Simulation summary

At the PBEsol level, YCu3B2 (P6/mmm) (remark: without LO-TO splitting) shows an ω_max(Γ) of 455 1/cm.